Calculated properties

With optB88-vdW, we obtain for a sheet of Ti2Cl3Br3 (Cm) (1 layer) (remark: doubtful) an E_vac − E_CBM of 5.12 eV.